Simulation summary

HfCu2Al (P63/mmc, no. 194) | HISS | near-Fermi-level density of states (DOS, window half-width ≈ 0.2 eV): 0.216 states/eV per atom
Al2GaP3 (R3) | PET-OMAD-S (machine-learned potential) | atomic volume: 20 A^3/atom
Ag3TaTe4 (P-43m) | hybrid DFT (HSE06) | computed band gap Eg: 2.0 eV
ordered Mg0.5Zn0.5SnAs2 (Pc, no. 7), fixed MgZnGe2As4 cell | DFT (r2SCAN) | lowest zone-centre optic mode frequency (negative when imaginary): 32.97 cm^-1